Q: What does scalar-relativistic r2SCAN give for the Ag + La system (two neutral atoms in free space) (zero of energy at infinitely separated atoms, lowest electronic state obtained) (remark: not checked against measurements)?
A: The interaction energy (0.35 Å apart) is 9567.1 eV, the interaction energy (0.4 Å apart) is 6666.7 eV, the interaction energy (0.45 Å apart) is 4795.8 eV, the interaction energy (0.5 Å apart) is 3527.6 eV, the interaction energy (0.6 Å apart) is 1958.6 eV and the interaction energy (0.7 Å apart) is 1139.2 eV.

Q: What does LAK on r2SCAN geometries give for an O atom (bonded to 1 In, 1 Ga and 1 Zn; 2.76 Å from the defect) at an O vacancy holding one H (charge +1; as H on metal; the missing O was bonded to 2 In, 1 Ga and 1 Zn; nearest metals In at 2.1 Å, Zn at 2.2 Å, In at 2.2 Å, Ga at 2.5 Å and Zn at 3.0 Å) in non-crystalline In–Ga–Zn oxide with [In]:[Ga]:[Zn] = 2:1:1 (remark: such values missed their lab check; a learned potential made the glass)?
A: The quadrupole coupling C_Q of ¹⁷O is 5.52 MHz.

Q: What does DD-r2SCAN give for a phosphorus-on-indium antisite defect in ZB indium phosphide (lowest formation energy configuration for each q)?
A: The transition level above valence band (+1/0) is 1.08 eV, the pressure coefficient of the transition level's height above the valence band (+1/0) is -11 meV/GPa and the pressure coefficient of the transition level's depth below the conduction band (+1/0) is 99 meV/GPa.

Q: What does rev-vdW-DF2//r2SCAN+rVV10 give for trimethylchlorosilane (TMCS) on a bare (10-10)-oriented AlN substrate (molecular adsorption, coverage 1.08 nm⁻²) (remark: not checked against measurements; at best metastable, as a reacted form is lower in r2SCAN+rVV10)?
A: The adsorption energy (negative if bound) is -0.96 eV.

Task: estimate the r2SCAN+rVV10 on rescaled rev-vdW-DF2 geometries result for N adsorbed on W(110) (1.8 N/nm², most stable site) (remark: the same calculation in rev-vdW-DF2 missed its lab check on pure metals).
Answer: adsorption energy (N taken from gaseous NH3 minus 3/2 H2, negative if exothermic) -1.10 eV

Task: estimate the PBEsol ΔSCF on r2SCAN+rVV10 geometries result for a surface O atom (bonded to H and 2 Al, and to Al of the adsorbate; 0.1 Å above the adsorbate-free surface's top heavy atom) beside the adsorbed product of the step O-H* + O-AlMeCl* → (O)2AlCl* + CH4 (earlier: AlMe2Cl monomer binds at O-H and loses Me as CH4) on hydroxylated (0001) surface of α-Al2O3 with a bridging OH density of 15.3 nm⁻² (0.73 nm⁻² coverage) (remark: its lab check passed, but had no case like this; the product may have lower forms).
Answer: core-level O 1s binding energy (from the vacuum level of the adsorbate-free surface, calibrated to one measured line) 537.22 eV and core-level O 1s binding-energy shift (relative to the substrate's own line) 2.88 eV

Q: What does HSE06 give for Ga on Si's site in alpha-quartz SiO2 (P3221) (charge 0, spin 1/2, about C1 symmetry, nucleus: Si with 4 O at 1.60 to 1.63 Å, 3.53 Å from the atom with the most spin) (remark: HSE06, which gave the structure, may spread the hole too far; the isotropic part lacks core polarization)?
A: The isotropic ²⁹Si hyperfine coupling a is 2.72 MHz and the axial ²⁹Si hyperfine coupling b (A∥ = a + 2b) is -0.42 MHz.

Task: estimate the r2SCAN+rVV10 with PBEsol's Born charges and ε∞ result for the Ruddlesden-Popper form of Sr3Ti2O7 ((001) film at +3% biaxial strain, space group Cmc21, the ideal Ruddlesden-Popper cell's axes a ≤ b, single domain at 0 K and fixed strain) (remark: this method missed its lab check; the cell is polar, so this may be a frozen ferroelectric's response).
Answer: permittivity between fields of ±1 MV/cm (normal to the film) 21.5, polarization induced by 1 MV/cm (normal to the film) 1.82 μC/cm² and energy density stored at 1 MV/cm (normal to the film) 0.91 J/cm³

Task: estimate the PBEsol + Landauer transport result for Cl_Si substitution at the Σ11 (113)[1-10] STGB in CaF2-type CoSi2 (solute coverage of 2.13 nm⁻²) (remark: the same calculation in r2SCAN missed its lab check on pure metals' clean boundaries; may not be converged).
Answer: specific resistance added to the clean boundary's 0.16 fΩ m², specific resistance 2.03 fΩ m², mean electron reflection probability 62.2 % and Landauer conductance per area 0.3059 ×10¹⁵ S/m²

Q: What does ωB97M-V//ωB97X-D3(BJ) give for the gas-phase dissociative ionization e⁻ + NEtMe2 → NMe2⁺ + C2H5 + 2 e⁻ (parent molecule: ethyldimethylamine) (remark: a ground state's spin is unsure; the ion is taken intact, though it has a lower isomer)?
A: The thermochemical threshold energy at 0 K is 12.07 eV.

Q: What does r²SCAN give for the hafnium self-interstitial in m-hafnia (in the q = 0 charge state) (remark: such values missed their lab check, which had only other elements; the frozen core may make Hf's shifts 10 to 20% too large)?
A: The initial-state Hf 4f binding-energy shift from the perfect crystal (one atom 3.4 Å from the defect's centre) is -0.27 eV.

Task: estimate the r²SCAN result for an O atom (bonded to 2 In and 1 Zn; to 2 In and 2 Zn without the defect; 3.79 Å from the defect) at an O vacancy (charge 0; the missing O was bonded to 1 In, 1 Ga and 2 Zn; nearest metals Zn at 1.7 Å, Zn at 1.7 Å, Ga at 1.7 Å, In at 2.4 Å and In at 3.4 Å) in amorphous InGaZnO4 quenched at 270 K/ps (remark: not checked against measurements; a learned potential made the glass; includes a lasting rearrangement of the glass; with the core hole its sign may differ).
Answer: initial-state O 1s binding-energy shift (relative to its element's mean in the defect-free film) -0.83 eV and initial-state O 1s binding-energy shift (relative to the same atom without the defect) -0.37 eV